Calculations on fluorite-type CoSi₂ with DFT (PBE) yield a N(E) within ~0.4 eV of EF of 0.360 states/eV per atom. With r2SCAN+rVV10, we obtain for Ga substituting for In (site 2 of 2) in Mg5In2 (space group C2/m) (25% Ga) a N(E) within ~0.4 eV of EF of 0.333 states/eV per atom. With DFT (PBEsol), we obtain for C₄GeSi₃Sn₂ (space group Cm) a N(E) within ~0.4 eV of EF of 0.112 states/eV per atom. Calculations on the point defect In_Cd in CdO (space group Fm3̄m) (dopant: In, 12.5%) with DFT (r2SCAN) yield a N(E) within ~0.4 eV of EF of 0.059 states/eV per atom. With BLYP, we obtain for the point defect Cu_Ru in cubic Laves phase LaRu₂ (1/16 substitution) a N(E) within ~0.4 eV of EF of 1.269 states/eV per atom. With DFT (PBE), we obtain for the point defect Vac_Nb× (next to 4 As and 2 P) in AsNb₃P₃Ta (space group Pmm2) (32-site supercell) a N(E) within ~0.4 eV of EF of 0.406 states/eV per atom. With DFT (r2SCAN), we obtain for B₅Mo₉P (space group Cmmm) (near configuration) a N(E) within ~0.4 eV of EF of 0.538 states/eV per atom and a pair interaction energy (negative = attractive) of -0.022 eV. Calculations on the point defect O_N (next to 6 Zr) in HfN₃Zr₂ (space group P3̄m1) (dopant: O, 16.7%) with DFT (PBE) yield a N(E) within ~0.4 eV of EF of 0.339 states/eV per atom. With DFT (PBE), we obtain for 1T''-NbTe₂ a N(E) within ~0.4 eV of EF of 0.409 states/eV per atom. Calculations on AsPtSr (space group P6₃/mmc) with DFT (r2SCAN) yield a N(E) within ~0.4 eV of EF of 0.500 states/eV per atom. With vdW-DF, we obtain for NbS₃SeW (space group P3m1) (remark: doubtful) a N(E) within ~0.4 eV of EF of 0.401 states/eV per atom. With DFT (PBE), we obtain for F substituting for N in Re2N (space group P63/mmc) (1 in 8) a N(E) within ~0.4 eV of EF of 0.381 states/eV per atom. With LAK, we obtain for ε-Fe2N-type CW₂ a N(E) within ~0.4 eV of EF of 0.533 states/eV per atom. With DFT (PBEsol), we obtain for As₂BeGe (space group R3m) a N(E) within ~0.4 eV of EF of 0.081 states/eV per atom. With r2SCAN+SOC, we obtain for the point defect Nb_W (next to 2 Mo and 6 W) in Mo₂W₃ (space group Fmmm) (dopant: Nb, 4.76%) a N(E) within ~0.4 eV of EF of 0.471 states/eV per atom. Calculations on the point defect F_O (next to 1 Ir and 2 Nb) in Ir₂NbO₈V (space group Pmmm) (1/16 substitution) with DFT (PBEsol) yield a N(E) within ~0.4 eV of EF of 0.427 states/eV per atom, a spin polarization ratio near the Fermi energy of 27.74 %, a total magnetization of the cell of 1.2 μB and a largest on-site spin moment of 0.645 μB. With PW91, we obtain for Ir₂Pd (space group I4/mmm) a N(E) within ~0.4 eV of EF of 1.234 states/eV per atom. With DFT (r2SCAN), we obtain for Al₅Cu (space group P3̄m1) a N(E) within ~0.4 eV of EF of 0.347 states/eV per atom. With DFT (r2SCAN), we obtain for ZrGeSi (space group F222) a N(E) within ~0.4 eV of EF of 0.310 states/eV per atom. With optB88-vdW, we obtain for HfZrSe2Te2 (space group P-3m1) (remark: doubtful) a N(E) within ~0.4 eV of EF of 0.245 states/eV per atom. With TPSS, we obtain for the point defect Pt_Cu (site 3 of 4) in Ag₃Al₃Cu₄ (space group P3m1) (dopant: Pt, 25%) a N(E) within ~0.4 eV of EF of 0.301 states/eV per atom. Calculations on the point defect Ge_Si (next to 2 Pd, 5 Si, 2 Ti and 3 Zr) in PdSi₄TiZr₂ (space group Pm) (dopant: Ge, 25%) with DFT-LDA yield a N(E) within ~0.4 eV of EF of 0.458 states/eV per atom. Calculations on a neutral Al-on-V antisite in V2AlC MAX phase (space group P63/mmc) (32-atom cell) with WC yield a N(E) within ~0.4 eV of EF of 0.527 states/eV per atom. Calculations on Si substituting for Al (site 2 of 5) in Co2NiCu2Al5 (space group P4mm) (20% Si) with DFT (PBEsol) yield a N(E) within ~0.4 eV of EF of 0.367 states/eV per atom, a spin polarization ratio near the Fermi energy of -2.11 %, a total magnetization of the cell of 0.853 μB and a largest on-site spin moment of 0.512 μB. Calculations on Sn3Ge5 (space group P-43m) with DFT (PBEsol) yield a N(E) within ~0.4 eV of EF of 0.067 states/eV per atom. As measured, GeMn3 (P63/mmc) has an ordered moment of 2.4 μB (D0_19, for Mn, 77 K, composition Mn3.4Ge). With SCAN, we obtain for GeMn₃ (space group P6₃/mmc) a N(E) within ~0.4 eV of EF of 0.752 states/eV per atom, a spin polarization ratio near the Fermi energy of -8.66 % and a largest on-site spin moment of 1.713 μB. Calculations on 1T-Te₂Zr with r2SCAN+D3(BJ) yield a N(E) within ~0.4 eV of EF of 0.229 states/eV per atom. Calculations on Hf₃S₃Se₂Te (space group C2/m) with DFT-LDA yield a N(E) within ~0.4 eV of EF of 0.164 states/eV per atom. With DFT (r2SCAN), we obtain for BAlIn2Sb2As2 (space group Amm2) a N(E) within ~0.4 eV of EF of 0.073 states/eV per atom and an enthalpy of mixing ΔH_mix from the Amm2 end members BAl₃Sb₂As₂ and BIn₃Sb₂As₂ of -1.445 meV atom⁻¹. Calculations on Mo₂ReS₈W (space group Pmm2) with r2SCAN+D3(BJ) yield a N(E) within ~0.4 eV of EF of 0.231 states/eV per atom. Calculations on delta′-NTi₂ with DFT (PBE) yield a N(E) within ~0.4 eV of EF of 0.500 states/eV per atom. Calculations on MnCoFe4O8 (space group F-43m) with DFT (PBE) (remark: doubtful) yield a N(E) within ~0.4 eV of EF of 0.725 states/eV per atom, a spin polarization ratio near the Fermi energy of -84.28 % and an enthalpy of mixing ΔH_mix from the Fd3̄m end members CoFe₂O₄ and MnFe₂O₄ of -28.84 meV atom⁻¹.